First-principles data

Calculations on a Li-for-Pb substitution ($\mathrm{Li_{Pb}}$) in PbTi$_3$O$_7$ (P2$_1$/m) (sublattice concentration 1/4) with r²SCAN (remark: doubtful) yield a total spin moment per cell of 1 μ_B.
Calculations on a (010)-oriented ordered Sc$_{0.5}$Ga$_{0.5}$N surface (C2/m) (6.2 Å slab) with HSE06 (remark: doubtful: the cells may differ in a second way, such as a distortion that only some of them made, so their differences needn't come from the stated change) yield a calculated lowest direct bandgap of 1.800 eV.
With PBEsol, we obtain for the (100) KH2NiPO5 surface (Pmn2_1, #31) (5.5 Å thick) a net magnetic moment μ of 0.2 μB/atom.
With optB86b-vdW, we obtain for an isolated sheet of MoVSe$_2$Te$_2$ (Pm) (3L) (remark: doubtful) a workfunction of 5.5 eV.
Calculations on a Br-for-O substitution ($\mathrm{Br_{O}}$) (6-fold site) in CsNaTiO$_3$ (Cmcm) (sublattice concentration 1/24) with PBEsol yield a total spin moment per cell of 1 μ_B and a largest atomic spin magnetic moment of 0.487 μ_B.
With r²SCAN, we obtain for ordered BeSn$_{0.5}$Si$_{0.5}$Sb$_2$ (I-4) an average volume per atom of 26 Å^3/atom.
Calculations on BeZnTeSe (Pmc2$_1$) with PBEsol yield a B$_0$ of 62 GPa.
Calculations on Nb$_3$W$_3$PtAl (R3) with PET-OMat-S (machine-learned potential) yield a formation energy from the elements of -0.2 eV per atom.
With r²SCAN, we obtain for Cu substituting for Ag in YAgAl4Ge2 (R-3m) (1 in 4) a DOS within ~0.4 eV of E$_F$ of 0.201 states/eV per atom.
Calculations on MgHfPt$_{14}$ (P4/mmm) with MS-PBEl yield a DOS within ~0.4 eV of E$_F$ of 1.059 states/eV per atom.
Calculations on the (001) surface of CaPdIn2 (Cmcm) (15.5 Å film) with MACE-MPA-0 (machine-learned potential) yield a specific surface energy of 0.9 J/m^2.
Calculations on a neutral Se vacancy in Sb2OSSe (C2/m) (30-atom cell) with r2SCAN+D3(BJ) yield a mean outward NN displacement Δr around the defect of -0.208 Å and a largest displacement of a host atom of 0.769 Å.